When a C atom (bonded to 2 H, C and S) of intact adsorbed EtSH on dehydrated amorphous SiO2 surface exposing strained silicon atoms and bearing 1.4 free OH groups per square nanometer (coverage 0.69 per nm²) is calculated with HSE06 ΔSCF on r²SCAN+rVV10 geometries (remark: its lab check passed, but had no case like this; one small patch, and a learned potential made the glass; the surface is metastable, as it has a lower form; at best metastable, as a reacted form is lower), the E_B(C 1s) (adsorbate-free surface E_vac = 0, calibrated to one experimental line) is 292.40 eV.